We ran Boltzmann equation in r2SCAN, with As's mass set to 31 on Zn2AsN3 [Cmc2_1, orthorhombic] (temperature: 300, mass of: As, mass: 31.0) and found that its mean lattice thermal conductivity at 300 K by the Boltzmann equation in r2SCAN, with one element's mass changed is 34.57 W/(m K), its lattice thermal conductivity in its best direction at 300 K by the Boltzmann equation in r2SCAN, with one element's mass changed is 37.20 W/(m K), its lattice thermal conductivity in its worst direction at 300 K by the Boltzmann equation in r2SCAN, with one element's mass changed is 32.23 W/(m K), its ratio of the best direction's lattice thermal conductivity to the worst's at 300 K by the Boltzmann equation in r2SCAN, with one element's mass changed is 1.15, its mean lattice thermal conductivity with one isotope of each element at 300 K by the Boltzmann equation in r2SCAN, with one element's mass changed is 36.33 W/(m K) and its mean width of the phonons, as a share of their frequency, at 300 K by the Boltzmann equation in r2SCAN, with one element's mass changed is 0.91 %.
When ullmannite-type BiIrS (temperature: 300, mass of: S, mass: 128.0) is calculated with Boltzmann equation in r2SCAN+rVV10, with S's mass set to 128, the mean lattice thermal conductivity at 300 K by the Boltzmann equation in r2SCAN, with one element's mass changed is 9.89 W/(m K), the lattice thermal conductivity in its best direction at 300 K by the Boltzmann equation in r2SCAN, with one element's mass changed is 9.89 W/(m K), the lattice thermal conductivity in its worst direction at 300 K by the Boltzmann equation in r2SCAN, with one element's mass changed is 9.89 W/(m K), the ratio of the best direction's lattice thermal conductivity to the worst's at 300 K by the Boltzmann equation in r2SCAN, with one element's mass changed is 1.00, the mean lattice thermal conductivity with one isotope of each element at 300 K by the Boltzmann equation in r2SCAN, with one element's mass changed is 10.01 W/(m K) and the mean width of the phonons, as a share of their frequency, at 300 K by the Boltzmann equation in r2SCAN, with one element's mass changed is 0.32 %.
We ran Boltzmann equation in r2SCAN, with Ag's mass set to 300 on AgInGeSe4 [I-4, tetragonal] (temperature: 300, mass of: Ag, mass: 300.0) and found that its mean lattice thermal conductivity at 300 K by the Boltzmann equation in r2SCAN, with one element's mass changed is 1.25 W/(m K), its lattice thermal conductivity in its best direction at 300 K by the Boltzmann equation in r2SCAN, with one element's mass changed is 1.27 W/(m K), its lattice thermal conductivity in its worst direction at 300 K by the Boltzmann equation in r2SCAN, with one element's mass changed is 1.21 W/(m K), its ratio of the best direction's lattice thermal conductivity to the worst's at 300 K by the Boltzmann equation in r2SCAN, with one element's mass changed is 1.04, its mean lattice thermal conductivity with one isotope of each element at 300 K by the Boltzmann equation in r2SCAN, with one element's mass changed is 1.26 W/(m K) and its mean width of the phonons, as a share of their frequency, at 300 K by the Boltzmann equation in r2SCAN, with one element's mass changed is 2.46 %.
We ran Boltzmann equation in r2SCAN, with Cd's mass set to 200.6 on CuCd2BS4 [I-4] (temperature: 300, mass of: Cd, mass: 200.6) and found that its mean lattice thermal conductivity at 300 K by the Boltzmann equation in r2SCAN, with one element's mass changed is 3.40 W/(m K), its lattice thermal conductivity in its best direction at 300 K by the Boltzmann equation in r2SCAN, with one element's mass changed is 3.77 W/(m K), its lattice thermal conductivity in its worst direction at 300 K by the Boltzmann equation in r2SCAN, with one element's mass changed is 2.65 W/(m K), its ratio of the best direction's lattice thermal conductivity to the worst's at 300 K by the Boltzmann equation in r2SCAN, with one element's mass changed is 1.43, its mean lattice thermal conductivity with one isotope of each element at 300 K by the Boltzmann equation in r2SCAN, with one element's mass changed is 3.47 W/(m K) and its mean width of the phonons, as a share of their frequency, at 300 K by the Boltzmann equation in r2SCAN, with one element's mass changed is 2.70 %.
When ordered Cd0.75Zn0.25Te [I-42m, tetragonal] (temperature: 300, mass of: Zn, mass: 200.6) is calculated with Boltzmann equation in r2SCAN+rVV10, with Zn's mass set to 200.6, the mean lattice thermal conductivity at 300 K by the Boltzmann equation in r2SCAN, with one element's mass changed is 3.96 W/(m K), the lattice thermal conductivity in its best direction at 300 K by the Boltzmann equation in r2SCAN, with one element's mass changed is 4.06 W/(m K), the lattice thermal conductivity in its worst direction at 300 K by the Boltzmann equation in r2SCAN, with one element's mass changed is 3.77 W/(m K), the ratio of the best direction's lattice thermal conductivity to the worst's at 300 K by the Boltzmann equation in r2SCAN, with one element's mass changed is 1.08, the mean lattice thermal conductivity with one isotope of each element at 300 K by the Boltzmann equation in r2SCAN, with one element's mass changed is 4.02 W/(m K) and the mean width of the phonons, as a share of their frequency, at 300 K by the Boltzmann equation in r2SCAN, with one element's mass changed is 2.45 %.
When RuAsTe [P2_1/c, monoclinic] (temperature: 300, mass of: Te, mass: 74.9) is calculated with Boltzmann equation in r2SCAN, with Te's mass set to 74.9, the mean lattice thermal conductivity at 300 K by the Boltzmann equation in r2SCAN, with one element's mass changed is 27.02 W/(m K), the lattice thermal conductivity in its best direction at 300 K by the Boltzmann equation in r2SCAN, with one element's mass changed is 29.43 W/(m K), the lattice thermal conductivity in its worst direction at 300 K by the Boltzmann equation in r2SCAN, with one element's mass changed is 24.47 W/(m K), the ratio of the best direction's lattice thermal conductivity to the worst's at 300 K by the Boltzmann equation in r2SCAN, with one element's mass changed is 1.20, the mean lattice thermal conductivity with one isotope of each element at 300 K by the Boltzmann equation in r2SCAN, with one element's mass changed is 29.77 W/(m K) and the mean width of the phonons, as a share of their frequency, at 300 K by the Boltzmann equation in r2SCAN, with one element's mass changed is 0.17 %.
We ran Boltzmann equation in r2SCAN, with Te's mass set to 55.5 on Cu3SbTe4 [I-42m] (temperature: 300, mass of: Te, mass: 55.5) (remark: without scattering by electrons; metallic, and in good metals electrons carry most of the heat; the lattice part leaves out scattering by electrons, so may be too high) and found that its mean lattice thermal conductivity at 300 K by the Boltzmann equation in r2SCAN, with one element's mass changed is 7.43 W/(m K), its lattice thermal conductivity in its best direction at 300 K by the Boltzmann equation in r2SCAN, with one element's mass changed is 7.94 W/(m K), its lattice thermal conductivity in its worst direction at 300 K by the Boltzmann equation in r2SCAN, with one element's mass changed is 6.41 W/(m K), its ratio of the best direction's lattice thermal conductivity to the worst's at 300 K by the Boltzmann equation in r2SCAN, with one element's mass changed is 1.24, its mean lattice thermal conductivity with one isotope of each element at 300 K by the Boltzmann equation in r2SCAN, with one element's mass changed is 7.51 W/(m K) and its lattice thermal conductivity along a at 300 K by the Boltzmann equation in r2SCAN, with one element's mass changed is 7.94 W/(m K).
When HgZn2Te3 [Cc, monoclinic] (temperature: 300, grain: 20, mass of: Hg, mass: 24.3) is calculated with Boltzmann equation in r2SCAN+rVV10, with Hg's mass set to 24.3, the mean lattice thermal conductivity at 300 K by the Boltzmann equation in r2SCAN, with one element's mass changed is 5.24 W/(m K), the lattice thermal conductivity in its best direction at 300 K by the Boltzmann equation in r2SCAN, with one element's mass changed is 5.56 W/(m K), the lattice thermal conductivity in its worst direction at 300 K by the Boltzmann equation in r2SCAN, with one element's mass changed is 4.95 W/(m K), the ratio of the best direction's lattice thermal conductivity to the worst's at 300 K by the Boltzmann equation in r2SCAN, with one element's mass changed is 1.12, the mean lattice thermal conductivity with one isotope of each element at 300 K by the Boltzmann equation in r2SCAN, with one element's mass changed is 5.30 W/(m K) and the mean width of the phonons, as a share of their frequency, at 300 K by the Boltzmann equation in r2SCAN, with one element's mass changed is 1.93 %.
When chalcopyrite CuGaSe2 (temperature: 300, mass of: Cu, mass: 6.9) is calculated with Boltzmann equation in r2SCAN, with Cu's mass set to 6.9, the mean lattice thermal conductivity at 300 K by the Boltzmann equation in r2SCAN, with one element's mass changed is 26.73 W/(m K), the lattice thermal conductivity in its best direction at 300 K by the Boltzmann equation in r2SCAN, with one element's mass changed is 27.28 W/(m K), the lattice thermal conductivity in its worst direction at 300 K by the Boltzmann equation in r2SCAN, with one element's mass changed is 26.46 W/(m K), the ratio of the best direction's lattice thermal conductivity to the worst's at 300 K by the Boltzmann equation in r2SCAN, with one element's mass changed is 1.03, the mean lattice thermal conductivity with one isotope of each element at 300 K by the Boltzmann equation in r2SCAN, with one element's mass changed is 27.75 W/(m K) and the mean width of the phonons, as a share of their frequency, at 300 K by the Boltzmann equation in r2SCAN, with one element's mass changed is 2.03 %.
We ran Boltzmann equation in r2SCAN, with S's mass set to 195 on cooperite (PtS) (temperature: 300, mass of: S, mass: 195.0) and found that its mean lattice thermal conductivity at 300 K by the Boltzmann equation in r2SCAN, with one element's mass changed is 32.19 W/(m K), its lattice thermal conductivity in its best direction at 300 K by the Boltzmann equation in r2SCAN, with one element's mass changed is 33.67 W/(m K), its lattice thermal conductivity in its worst direction at 300 K by the Boltzmann equation in r2SCAN, with one element's mass changed is 29.23 W/(m K), its ratio of the best direction's lattice thermal conductivity to the worst's at 300 K by the Boltzmann equation in r2SCAN, with one element's mass changed is 1.15, its mean lattice thermal conductivity with one isotope of each element at 300 K by the Boltzmann equation in r2SCAN, with one element's mass changed is 32.72 W/(m K) and its mean width of the phonons, as a share of their frequency, at 300 K by the Boltzmann equation in r2SCAN, with one element's mass changed is 0.32 %.
When ordered Hg0.2Zn0.8S [R3m, rhombohedral] (temperature: 300, mass of: Hg, mass: 116.7) is calculated with Boltzmann equation in r2SCAN+rVV10, with Hg's mass set to 116.7, the mean lattice thermal conductivity at 300 K by the Boltzmann equation in r2SCAN, with one element's mass changed is 2.76 W/(m K), the lattice thermal conductivity in its best direction at 300 K by the Boltzmann equation in r2SCAN, with one element's mass changed is 3.63 W/(m K), the lattice thermal conductivity in its worst direction at 300 K by the Boltzmann equation in r2SCAN, with one element's mass changed is 1.03 W/(m K), the ratio of the best direction's lattice thermal conductivity to the worst's at 300 K by the Boltzmann equation in r2SCAN, with one element's mass changed is 3.52, the mean lattice thermal conductivity with one isotope of each element at 300 K by the Boltzmann equation in r2SCAN, with one element's mass changed is 2.85 W/(m K) and the mean width of the phonons, as a share of their frequency, at 300 K by the Boltzmann equation in r2SCAN, with one element's mass changed is 4.95 %.
When Sr2Hf7O16 [R-3] (temperature: 300, mass of: Sr, mass: 137.3) is calculated with Boltzmann equation in r2SCAN, with Sr's mass set to 137.3, the mean lattice thermal conductivity at 300 K by the Boltzmann equation in r2SCAN, with one element's mass changed is 5.89 W/(m K), the lattice thermal conductivity in its best direction at 300 K by the Boltzmann equation in r2SCAN, with one element's mass changed is 6.73 W/(m K), the lattice thermal conductivity in its worst direction at 300 K by the Boltzmann equation in r2SCAN, with one element's mass changed is 5.47 W/(m K), the ratio of the best direction's lattice thermal conductivity to the worst's at 300 K by the Boltzmann equation in r2SCAN, with one element's mass changed is 1.23, the mean lattice thermal conductivity with one isotope of each element at 300 K by the Boltzmann equation in r2SCAN, with one element's mass changed is 5.90 W/(m K) and the mean width of the phonons, as a share of their frequency, at 300 K by the Boltzmann equation in r2SCAN, with one element's mass changed is 2.40 %.